Computed values

Crystal; Symmetry; Case; Theory; Remark; Result; expt.
orthorhombic ordered Rb0.5K0.5Au (110) surface; Amm2, orthorhombic; 10.0 Å thick; HSE06; -; electron affinity (EA) 2.39 eV; -
monoclinic Rb2Te5 (001) surface; C2/m, monoclinic; 10.2 Å thick; r2SCAN+rVV10; -; calculated lowest direct bandgap 0.780 eV; -
monoclinic Cd4HgS4Te (010) surface; Cm, monoclinic; 4.2 Å thick; PBEsol; -; E_surf 0.29 J/m2; -
D019 Ni3In; -; As atom occupying a Ni lattice site, 1/18 substitution; r2SCAN; doubtful; cell spin magnetic moment 0.000 μ_B; -
monoclinic Ag2HgGeTe2S2; C2, monoclinic; -; PBE0; doubtful: it includes the strain energy of another functional's geometry; energy of mixing ΔE_mix (reference states: Ag2HgGeTe4 and Ag2HgGeS4, both in space group I-4) 27.80 meV/atom; -
orthorhombic Cd4HgSeTe4 (100) surface; Imm2, orthorhombic; 9.1 Å thick; HSE06; -; electron affinity (EA) 3.84 eV; -
rhombohedral germanium selenide; R-3m, rhombohedral; two-dimensional crystal, thickness of 3 layers; LDA (VWN); -; directionally averaged hole effective mass (harmonic mean) 0.258 m0; -
tetragonal ZrTaIr2; P4/mmm, tetragonal; -; PET-OMAD-S (machine-learned potential); -; bulk modulus B0 222 GPa; -
Sr2MgZn; -; (110) film, about 8 Å thick; PBEsol+D3(BJ); -; WF 2.90 eV; -
α-rhombohedral boron (10-11) surface; -; 4.0 Å thick; WC; -; calculated energy gap 0.17 eV; bulk B (phase not stated): band gap = 1.5 eV (approximate)
rhombohedral Ag3Cu2Al3 (11-20) surface; R3m, rhombohedral; 4.2 Å thick; r2SCAN; doubtful; density of states N(E) averaged over approximately EF ± 0.2 eV 0.377 states/eV per atom; -
CdHgZn2Te4; Amm2; Li substituting for Hg, 1 in 4; optB86b-vdW; -; "calculated max. energy gap near EF 0.632 eV; calculated energy of the lowest unoccupied state relative to the highest occupied state 0.000 eV"; -